Simulation summary

According to r2SCAN on r2SCAN+rVV10 geometries, the reaction Si-CH3 + H2O → Si-OH + CH4 of one molecule with one Si-CH3 bond in amorphous hydrogenated silicon carbide (a-SiC:H) containing 42 at.% hydrogen (Si₄₀C₄₄H₆₀ model) (at a representative 1.89 Å Si–C bond, with the attacked Si coordinated by 4 C, and the leaving C by 3 H and 1 Si at 104°, 109° and 122° to that bond) (remark: not checked against measurements; the glass is a bond-switching model) has an energy of the molecule beside the bond before it reacts (relative to the free gas and the empty glass) of -0.24 eV.